| Formula | Space group | Theory | Result |
|---|---|---|---|
| Bi25 Fe1 O39 | R3 | r2SCAN+U | distance between the nearest iron and oxygen atoms 1.89 Å; distance between the nearest bismuth and oxygen atoms 2.06 Å |
| GdRu2P2 | I4/mmm | r2SCAN meta-GGA | electronic DOS at the Fermi energy 0.30 per eV per atom |
| Br8 Li2 Pb1 U1 | P1̄ | r2SCAN+U | distance between the nearest lithium and bromine atoms 2.50 Å; distance between the nearest uranium and bromine atoms 2.75 Å; distance between the nearest lead and bromine atoms 2.99 Å |
| Nb2 Pt1 Ta5 | C2/m | r2SCAN meta-GGA | elastic constant C44 56.3 GPa; elastic constant C55 80.6 GPa; elastic constant C66 70.7 GPa; elastic constant C15 8.5 GPa; elastic constant C25 -8.4 GPa; elastic constant C35 1.8 GPa |
| Ag1 In5 Te8 | F4̄3m | r2SCAN+rVV10 | average volume per atom 32.6 Å3/atom |
| As2 Ba2 Mg1 | Cmc2₁ | r2SCAN+rVV10 | energy separation ΔE to the next valence band 0.12 eV |
| brownmillerite Ca₂Al₂O₅ | - | r2SCAN meta-GGA | occupation n_3p per Al atom 0.7; mean energy of the filled aluminum 3p states measured from the valence band edge -3.97 eV; occupation n_2p per O atom 5.3; mean energy of the filled oxygen 2p states measured from the valence band edge -2.59 eV |
| Nb2Ru3Ga | P4/mmm | r2SCAN meta-GGA | ΔEf -0.39 eV per atom |
| Ag3 Sc1 Zn2 | P6₃/mmc | r2SCAN meta-GGA | ρλ along the worst axis 11.2 ×10⁻¹⁶ Ω m² |
| Ir3 Ru1 Sc4 | I4/mmm | r2SCAN meta-GGA | electronic DOS at the Fermi energy 0.29 per eV per atom |
| Cr1 K2 Se3 | C2/c | r2SCAN+rVV10 | theoretical lowest direct bandgap 0.07 eV |
| La5 Ru1 Zn2 | Pbam | r2SCAN meta-GGA | colour parameter L* 81; colour parameter a* -2; CIELAB b* 4; CIE 1976 a,b chroma 4 |
| CuIn4SnS8 | R3m | r2SCAN meta-GGA | theoretical band gap with SOC 0.00 eV |
| P2 Pd2 Sr1 Y1 | P3̄m1 | r2SCAN meta-GGA | unscreened free-carrier plasma energy ħω_p 3.90 eV; minimum Drude plasma frequency over polarization directions 0.50 eV; lowest plasmon energy 1.29 eV; transparency window width above the plasmon energy 0.00 eV; localized surface plasmon resonance quality factor −ε1/ε2 at 633 nm 0.00; opaque-surface solar absorptance α_sol 51 % |
| Ge1 S2 Sc6 Te3 | C2/m | r2SCAN meta-GGA | ⟨V_Bader⟩(Sc) 11.8 Å^3; ⟨V_Bader⟩(Ge) 31.1 Å^3; ⟨V_Bader⟩(Te) 36.2 Å^3; ⟨V_Bader⟩(S) 26.7 Å^3 |
| Co1 O6 Pd3 | Cmmm | HSE06 hybrid DFT | largest sphere-integrated Co moment magnitude 2.67 μ_B |